Computed values

Within r²SCAN+rVV10, a C atom (in C5HF6O2; bonded to 3 F and C; one of 2 alike) of reacted hexafluoroacetylacetone (enol) (split into C5HF6O2 (on Hf) and H (on O)) on monoclinic HfO2(001) hydroxylated to 7.6 bridged OH groups/nm² (surface concentration Γ = 0.95 nm⁻²) (remark: other products may be lower) is found to have a C–F bond length of 1.34 Å, an internuclear distance of the carbon-carbon bond of 1.54 Å and a height h above the top non-H atom of the adsorbate-free slab of 4.5 Å.